Q: What does HSE06 give for Mg3ZnO4 (magnesium zinc oxide) (space group No. 65) (at 4 GPa)?
A: The theoretical Eg is 5.47 eV.

Task: estimate the PBEsol result for LaCuIn3 intermetallic (space group No. 107).
Answer: C33 96.20 GPa, C44 39.45 GPa, polarization-averaged intraband plasma energy 4.231 eV, basal-plane Drude plasma energy ħω_p 4.563 eV, intraband plasma frequency ωp (E ∥ c) 3.472 eV and product of resistivity and electron mean free path, averaged over directions 19.73 10⁻¹⁶ Ω m²

Task: estimate the r²SCAN result for ZnIn2O4 (zinc indium oxide) (space group No. 74) (on the lattice of ZnGa2O4).
Answer: average nearest-neighbor distance ⟨dNN⟩ 1.956 Å and mean first-shell distance ⟨R⟩ for the In site 2.001 Å

Task: estimate the PBEsol result for RuAl5 (space group Pmmm).
Answer: theoretical Eg 0.00 eV

Task: estimate the LDA result for Ti4O (titanium oxide) (space group No. 221).
Answer: formation enthalpy -1.30 eV atom⁻¹

Q: What does PET-OMAD-S+D3(BJ) (machine-learned potential) give for Ca2GeSiN4 (space group No. 82)?
A: The Hill shear modulus is 66.60 GPa, the VRH Young's modulus is 171.5 GPa, the C11 is 343.3 GPa, the C12 is 77.06 GPa, the C13 is 95.99 GPa and the C33 is 124.7 GPa.

Task: estimate the SevenNet-0 (machine-learned potential) result for NaRhS2 (sodium rhodium sulfide) (space group No. 164).
Answer: formation enthalpy -0.73 eV atom⁻¹

Q: What does HSEsol give for TaPdRhAl (space group I4/mmm)?
A: The aggregate shear-wave velocity VS is 3.136 km/s and the elastic Debye temperature θD is 429.1 K.

Task: estimate the EAM (force field) result for PtAu3 intermetallic (space group No. 12) (+1.2% biaxial strain in the (001) plane) (remark: without LO-TO splitting).
Answer: highest-frequency Γ mode without LO–TO splitting 135 cm-1

Task: estimate the HSE06 result for Ga4BiSb3 (space group P-43m).
Answer: maximum zone-centre vibrational frequency of the computational cell 218.5 cm-1 and E_mix (ref. GaSb and GaBi, both F-43m) 5.627 meV per atom

Q: What does PET-MAD-S 1.6 (machine-learned potential) give for YHfAs (space group P4/nmm)?
A: The bulk modulus K is 83 GPa.

Q: What does rVV10 give for NbSnS4 (niobium tin sulfide) (space group No. 10)?
A: The volume is 22.6 Å3/atom.